* AlH(N(CH3)2) adsorbed on Al-terminated θ-CuAl2(001): rev-vdW-DF2 d_min(Al_ads-Al_surf) 2.60 angstrom, shortest N–Al bond length between adsorbate and surface 1.99 angstrom, adsorbate Al–N bond length 1.98 angstrom, adsorbate C–N bond length 1.48 angstrom, adsorbate Al–H bond length 1.60 angstrom